DFT (r2SCAN) predicts that Na1 O6 Pa1 Sc2 in R3, no. 146 has an effective mass of electrons of 34.00 m0.
DFT (r2SCAN) predicts that Sr4Ti5Si4O22 in C2/m has an effective mass of electrons of 0.97 m0.
DFT (r2SCAN) gives HfZr<sub>2</sub>Ni<sub>4</sub>Bi<sub>4</sub> intermetallic in I-42m an effective mass of electrons of 0.37 m0.
r²SCAN+rVV10 gives KTl3U2Te6 in C2/m an effective mass of electrons of 5.60 m0.
r²SCAN+U predicts that NaCo2As3O10 in P-1 has an effective mass of electrons of 0.44 m0.
r²SCAN+U gives GaCrMoO<sub>6</sub> (gallium chromium molybdenum oxide) in P4<sub>2</sub>nm an effective mass of electrons of 2.80 m0.
r²SCAN+rVV10 gives CsHgNbCl<sub>6</sub> (cesium mercury niobium chloride) in P312 an effective mass of electrons of 6.70 m0.
DFT (r2SCAN) gives NaPbAlF<sub>6</sub> (sodium lead aluminum fluoride) in P-31c an effective mass of electrons of 0.82 m0.
r²SCAN+rVV10 gives Sn<sub>2</sub>GeF<sub>8</sub> in C2/m an effective mass of electrons of 0.83 m0.
r²SCAN+rVV10 predicts that RbNaMgBr<sub>4</sub> (rubidium sodium magnesium bromide) in P2<sub>1</sub>/m has an effective mass of electrons of 0.36 m0.
r²SCAN+rVV10 gives C<sub>14</sub>H<sub>18</sub>N<sub>4</sub>O<sub>2</sub> in P-1 an effective mass of electrons of 21.00 m0.
r²SCAN+rVV10 predicts that AgNaGeBr<sub>4</sub> in Imma has an effective mass of electrons of 0.51 m0.
r²SCAN+rVV10 gives TlCaScCl<sub>6</sub> (thallium calcium scandium chloride) in P-31c an effective mass of electrons of 3.70 m0.
DFT (r2SCAN) predicts that Cu1 Se3 Sr1 Tm1 in Cmcm, no. 63 has an effective mass of electrons of 0.58 m0.
DFT (r2SCAN) gives RbSrCO<sub>3</sub>F in P-6m2 an effective mass of electrons of 0.58 m0.
r²SCAN+rVV10 gives Rb<sub>2</sub>Ni<sub>3</sub>Te<sub>4</sub> (rubidium nickel telluride) in Fmmm an effective mass of electrons of 0.72 m0.
DFT (r2SCAN) gives MgSnF<sub>4</sub> (magnesium tin fluoride) in P-1 an effective mass of electrons of 1.20 m0.
r²SCAN+rVV10 predicts that LiNbI<sub>6</sub> (lithium niobium iodide) in C2/m has an effective mass of electrons of 1.20 m0.
r²SCAN+rVV10 gives cubic CsSnI3 in Pm-3m an effective mass of electrons of 0.20 m0.
DFT (r2SCAN) predicts that CsNaHgF<sub>6</sub> (cesium sodium mercury fluoride) in P312 has an effective mass of electrons of 27.00 m0.
r²SCAN+rVV10 predicts that Rb<sub>2</sub>Ac<sub>2</sub>PaS<sub>6</sub> (rubidium actinium protactinium sulfide) in C2/m has an effective mass of electrons of 3.40 m0.
r²SCAN+rVV10 predicts that FrTlI2 in R-3m has an effective mass of electrons of 0.44 m0.
DFT (r2SCAN) gives HgZn<sub>2</sub>NpO<sub>6</sub> (mercury zinc neptunium oxide) in P-1 an effective mass of electrons of 4.10 m0.
r²SCAN+rVV10 predicts that Gd2GeAt2 in P-3m1 has an effective mass of electrons of 0.38 m0.